bimolecular oxidative-addition reaction between Ru(PF$_{3}$)$_{4}$(g) and HCl(g) producing RuHCl(PF$_{3}$)$_{4}$(g) by transition-state theory with Eckart tunneling on ωB97M-V//ωB97X-D3(BJ) (remark: this method missed its lab check on rates; overstated, as the saddle lies below the reactants; may be far slower at low pressure) -> log10 of the per-collision reaction probability at 100 °C in the high-pressure limit 0.0, log10 of the per-collision reaction probability at 200 °C in the high-pressure limit -0.1, log10 of the per-collision reaction probability at 300 °C in the high-pressure limit -0.4, log10 of the per-collision reaction probability at 400 °C in the high-pressure limit -0.8
gas-phase silylation Sc(Me-amd)Cp2 + SiH4 → Sc(SiH3)Cp2 + HMe-amd, HMe-amd: N,N'-dimethylacetamidine, Me-amd: N,N'-dimethylacetamidinate by transition-state theory with Eckart tunneling on ωB97M-V//ωB97X-D3(BJ) (remark: not checked against measurements) -> log10 of the per-collision reaction probability at 100 °C in the high-pressure limit -23.5, log10 of the per-collision reaction probability at 200 °C in the high-pressure limit -19.5, log10 of the per-collision reaction probability at 300 °C in the high-pressure limit -16.9, log10 of the per-collision reaction probability at 400 °C in the high-pressure limit -15.1
the gas-phase reaction MoH2Cp2 + Si(OH)(CH3)(OSiH3)2 → MoH(OSi(CH3)(OSiH3)2)Cp2 + H2, second reactant: a molecular model of a silanol beside a methyl; surface modeled: a low-k organosilicate by transition-state theory with Eckart tunneling on ωB97M-V//ωB97X-D3(BJ) (remark: not checked against measurements) -> log10 of the per-collision reaction probability at 100 °C in the high-pressure limit -29.8, log10 of the per-collision reaction probability at 200 °C in the high-pressure limit -25.0, log10 of the per-collision reaction probability at 300 °C in the high-pressure limit -21.8, log10 of the per-collision reaction probability at 400 °C in the high-pressure limit -19.6
gas-phase addition reaction Rh[MeC(NMe)2](CO)$_{2}$ + HBr → RhH[MeC(NMe)2]Br(CO)$_{2}$, Me-amd: N,N'-dimethylacetamidinate by transition-state theory with Eckart tunneling on ωB97M-V//ωB97X-D3(BJ) (remark: this method missed its lab check on rates; may be far slower at low pressure) -> log10 of the per-collision reaction probability at 100 °C in the high-pressure limit -10.0, log10 of the per-collision reaction probability at 200 °C in the high-pressure limit -8.8, log10 of the per-collision reaction probability at 300 °C in the high-pressure limit -8.0, log10 of the per-collision reaction probability at 400 °C in the high-pressure limit -7.4